First-principles data

GGA-PBEsol gives Cs$_{2}$BaZnCdS$_{4}$ (Cm) a CBM effective mass of 0.29 m_0.
optPBE-vdW predicts that cadmium zinc selenide (Cd$_{4}$ZnSe$_{5}$) (R3m) has a CBM effective mass of 0.06 m_0.
r²SCAN gives NaAg2TlSe2 (P-3m1) (remark: doubtful: the gap is so narrow that the bands may be inverted) a CBM effective mass of 0.05 m_0.
GGA-PBEsol gives RaSr2S3 (P-3m1) a CBM effective mass of 0.42 m_0.
BEEF-vdW predicts that yttrium scandium nitride (Y$_{5}$ScN$_{6}$) (C2/m) (remark: doubtful: the gap is so narrow that the bands may be inverted) has a CBM effective mass of 0.17 m_0.
BEEF-vdW gives HfSe$_{2}$I$_{2}$ (P$\bar{1}$) a CBM effective mass of 1.60 m_0.
r²SCAN predicts that Ga$_{3}$BP$_{4}$ (Amm2) has a CBM effective mass of 0.32 m_0.
GGA-PBEsol gives Cs2NiBr5 (I4mm) (remark: doubtful: the gap is so narrow that the bands may be inverted) a CBM effective mass of 1.27 m_0.
r²SCAN predicts that SnPbGe$_{4}$Si$_{10}$ (Amm2) (remark: doubtful) has a CBM effective mass of 0.24 m_0.
AM05 gives scandium tantalum oxide (ScTaO$_{4}$) (Cmmm) (remark: doubtful) a CBM effective mass of 0.82 m_0.
HSE gives HfTiNi2Si2 (R3m) a CBM effective mass of 0.57 m_0.
HISS predicts that an ultrathin sheet of InGa$_{3}$TeSe$_{3}$ (Cm) (1L) has a CBM effective mass of 0.17 m_0.